DFT results

Compound	System	Theory	Remark	Slope of the formation energy with tensile biaxial strain in the (001) plane (charge +3, Fermi level at the valence band top) [meV/%]	Slope of the formation energy with tensile strain under uniaxial stress along [100] (charge +3, Fermi level at the valence band top) [meV/%]
sapphire (Al<sub>2</sub>O<sub>3</sub>)	interstitial Ag (Ag<sub>i</sub>), most stable geometry for each charge state	HSE06	the same atoms are lower as another defect; the supercell may bias an open shell's anisotropy; not checked against measurements	-117	-41